First-principles data

LC-ωPBE run on Li5InO4 (space group C2/m) finished: calculated smallest direct gap = 9.183 eV